Simulation summary

formula  system  method  remark  quadrupole coupling eQVzz/h of ¹¹B [MHz]  net spin on the atom (in its Voronoi cell) [electrons]
zinc-blende boron nitride  C substituting for N next to O substituting for N, charge +1, spin 1/2, about C1 symmetry, nucleus: B with 3 N at 1.56 to 1.59 Å and 1 C at 1.57 Å, 1.57 Å from the atom with the most spin  r²SCAN on HSE06 geometries  -  -1.28  0.001
3C-silicon carbide  B substituting for C next to P substituting for Si, 3C polytype, charge +1, spin 1/2, about Cs symmetry, nucleus: B with 1 P at 1.86 Å and 3 Si at 1.95 to 2.02 Å, part of the defect and with the most spin  r²SCAN on HSE06 geometries  probably depends on the cell's size  1.31  0.272